Computed values

With HSEsol, we obtain for MgAl (Pm-3m) an average volume per atom of 18.9 Å³/atom.
With mBEEF, we obtain for La7Zn (Fm-3m) a ΔE_f of -0.03 eV/atom.